Na2ZrF6 (P-31m), neutral O interstitial, 27-atom cell, from the pure elements by DFT (r2SCAN) => formation energy 2.83 eV
WN2 (Fd-3m), arsenic substitutional on nitrogen, on 1 of 16 sublattice sites by r²SCAN+rVV10 => calculated widest gap near the Fermi level 0.224 eV, calculated gap between filled and empty levels 0.224 eV
Sn3Ge5 (P-4m2) by DFT-LDA => density of states within about 0.4 eV of the Fermi level 0.085 states/eV per atom
Hg6SeTe5 (P2), indium substitutional on mercury (site 3 of 4), on 1 of 12 sublattice sites by hybrid DFT (HSE06) => calculated widest gap near the Fermi level 0.267 eV, calculated gap between filled and empty levels 0.000 eV
V2Te (P4/nmm), I substituting for Te, 1 in 8 by rVV10 => density of states within about 0.4 eV of the Fermi level 0.893 states/eV per atom
CsAsH (C2/m), neutral arsenic vacancy, 54-atom cell, chemical potentials of the pure elements by WC (remark: doubtful: it includes the strain energy of another functional's geometry) => formation energy 1.68 eV
Rb2Cu2HfTe4 (C2/m), (110) slab, film thickness 11.9 Å by HSEsol => ionization energy 4.68 eV
BaIr2BAs (I4mm), (100) slab, film thickness 11.9 Å by DFT-LDA => calculated band gap 0.00 eV
NbRh3In2 (P4/mmm) by r²SCAN+rVV10 => density of states within about 0.4 eV of the Fermi level 0.531 states/eV per atom
Sr4SbAs (P4/mmm), barium substitutional on strontium, on 1 of 16 sublattice sites by r²SCAN+D3(BJ)+SOC => density of states within about 0.4 eV of the Fermi level 0.472 states/eV per atom
Hf5Si3 (P63/mcm), iron substitutional on hafnium (15-fold site), on 1 of 20 sublattice sites by r²SCAN+rVV10 (remark: doubtful: it includes the strain energy of another functional's geometry) => substitution energy 2.38 eV
Ti3Mo2Co (P4/mmm) by DFT (PBEsol) => formation energy -0.19 eV/atom